Formula  Space group  Functional  Formation energy [eV atom⁻¹]
YScCu2O4  P-3m1  HSE06  -2.51